{"compound": "4H-SiC (P63mc) with V on 2.78% of the Si sites (1.3×10²¹ cm⁻³)", "system": "periodic array of neutral dopants, site beside 4 C (quasi-cubic), at the undoped r2SCAN lattice, site symmetry m, no spin-orbit coupling", "method": "LAK on r2SCAN geometries", "remark": "not checked against measurements; another form is close in energy, and other methods may prefer it", "computed mean position of the lowest impurity band in the majority spin channel within the gap above E_VBM [eV]": 1.15, "computed minimum energy of the lowest spin-majority impurity band in the band gap, measured from the valence band maximum [eV]": 1.07, "computed maximum energy of the lowest majority-spin defect band in the gap above the valence band edge [eV]": 1.26, "occupation of the lowest in-gap majority-spin impurity band [%]": 100, "V contribution to the lowest impurity band within the band gap, majority-spin channel [%]": 82, "projection onto V's neighbours of the lowest-lying spin-majority in-gap impurity band [%]": 5}
{"compound": "GaAs (F-43m) with Ti on 3.12% of the Ga sites (6.9×10²⁰ cm⁻³)", "system": "periodic array of neutral dopants, at the undoped r2SCAN lattice, site symmetry -42m, no spin-orbit coupling", "method": "LAK on r2SCAN geometries", "remark": "not checked against measurements; another form is close in energy, and other methods may prefer it", "computed mean position of the lowest impurity band in the majority spin channel within the gap above E_VBM [eV]": 0.48, "computed minimum energy of the lowest spin-majority impurity band in the band gap, measured from the valence band maximum [eV]": 0.43, "computed maximum energy of the lowest majority-spin defect band in the gap above the valence band edge [eV]": 0.51, "occupation of the lowest in-gap majority-spin impurity band [%]": 100, "Ti contribution to the lowest impurity band within the band gap, majority-spin channel [%]": 80, "projection onto Ti's neighbours of the lowest-lying spin-majority in-gap impurity band [%]": 4}
{"compound": "diamond (Fd-3m) with 1.56% of the C atoms replaced by In (2.8×10²¹ cm⁻³)", "system": "periodic array of neutral dopants, at the undoped r2SCAN lattice, no spin-orbit coupling", "method": "LAK on r2SCAN geometries", "remark": "not checked against measurements; the valence band edge is ill-defined", "computed mean position of the lowest impurity band in the majority spin channel within the gap above E_VBM [eV]": 0.26, "computed minimum energy of the lowest spin-majority impurity band in the band gap, measured from the valence band maximum [eV]": -0.01, "computed maximum energy of the lowest majority-spin defect band in the gap above the valence band edge [eV]": 1.08, "occupation of the lowest in-gap majority-spin impurity band [%]": 100, "In contribution to the lowest impurity band within the band gap, majority-spin channel [%]": 27, "projection onto In's neighbours of the lowest-lying spin-majority in-gap impurity band [%]": 38}
{"compound": "Ti-doped InP (F-43m, 6.1×10²⁰ cm⁻³, 3.12% of In sites substituted)", "system": "periodic array of neutral dopants, at the undoped r2SCAN+rVV10 lattice, site symmetry -42m, no spin-orbit coupling", "method": "LAK on r2SCAN geometries", "remark": "not checked against measurements; another form is close in energy, and other methods may prefer it", "computed mean position of the lowest impurity band in the majority spin channel within the gap above E_VBM [eV]": 0.80, "computed minimum energy of the lowest spin-majority impurity band in the band gap, measured from the valence band maximum [eV]": 0.77, "computed maximum energy of the lowest majority-spin defect band in the gap above the valence band edge [eV]": 0.84, "occupation of the lowest in-gap majority-spin impurity band [%]": 100, "Ti contribution to the lowest impurity band within the band gap, majority-spin channel [%]": 78, "projection onto Ti's neighbours of the lowest-lying spin-majority in-gap impurity band [%]": 5}